Calculations on a Zn atom (bonded to 5 O; 2.72 Å from the defect) at interstitial H (charge +1; as a hydroxyl; nearest metals Ga at 2.4 Å, Ga at 2.5 Å, Zn at 2.7 Å, Ga at 3.0 Å and Ga at 3.1 Å) in amorphous InGaZnO4 with LAK on r2SCAN geometries (remark: such values missed their lab check; a learned potential made the glass) yield a nuclear quadrupole coupling constant C_Q of ⁶⁷Zn of 11.7 MHz.